formula	space group	theory	result
intermetallic V<sub>6</sub>GaAl	Pm-3	DFT (r2SCAN)	closest V–V contact distance 2.41 angstrom; closest V–Al contact distance 2.70 angstrom; closest V–Ga contact distance 2.70 angstrom
Ti3Nb2B6	Cmmm	DFT (r2SCAN)	closest B–B contact distance 1.75 angstrom; closest Nb–B contact distance 2.37 angstrom; closest Ti–B contact distance 2.37 angstrom
K2AuPuO6	I4/mmm	r²SCAN+U	closest Pu–O contact distance 1.83 angstrom; closest Au–O contact distance 1.97 angstrom; closest K–O contact distance 2.91 angstrom
Y3CrAl3Sn2	P-62m	DFT (r2SCAN)	closest Cr–Al contact distance 2.74 angstrom; closest Al–Sn contact distance 2.89 angstrom; closest Y–Cr contact distance 2.90 angstrom
Sr<sub>11</sub>Os<sub>4</sub>O<sub>24</sub> (strontium osmium oxide)	I4<sub>1</sub>/a	DFT (r2SCAN)	closest Os–O contact distance 1.85 angstrom; closest Sr–O contact distance 2.37 angstrom
Al3S3I	Pnma	r²SCAN+rVV10	closest Al–S contact distance 2.27 angstrom; closest Al–I contact distance 2.47 angstrom
C<sub>10</sub>H<sub>6</sub>Cl<sub>2</sub>O<sub>2</sub>	P2<sub>1</sub>2<sub>1</sub>2<sub>1</sub>	r²SCAN+rVV10	closest H–O contact distance 0.97 angstrom; closest C–H contact distance 1.08 angstrom; closest C–O contact distance 1.35 angstrom; closest C–C contact distance 1.37 angstrom; closest C–Cl contact distance 1.73 angstrom
La2CrO6	C2/c	DFT (r2SCAN)	closest Cr–O contact distance 1.63 angstrom; closest La–O contact distance 2.37 angstrom
C<sub>15</sub>H<sub>17</sub>BrO<sub>3</sub>S	P-1	r²SCAN+rVV10	closest C–H contact distance 1.08 angstrom; closest C–O contact distance 1.36 angstrom; closest C–C contact distance 1.37 angstrom; closest O–S contact distance 1.45 angstrom; closest C–Br contact distance 1.91 angstrom
BaRhPdBi2	P21/m	r²SCAN+rVV10	closest Rh–Bi contact distance 2.70 angstrom; closest Pd–Bi contact distance 2.75 angstrom; closest Ba–Pd contact distance 3.31 angstrom
intermetallic Mg<sub>2</sub>ZrIr<sub>3</sub>	Cmmm	DFT (r2SCAN)	closest Mg–Ir contact distance 2.70 angstrom; closest Zr–Ir contact distance 2.71 angstrom
TlCu2ICl2	P21/m	r²SCAN+rVV10	closest Cu–Cl contact distance 2.35 angstrom; closest Cu–I contact distance 2.64 angstrom; closest Tl–Cl contact distance 3.07 angstrom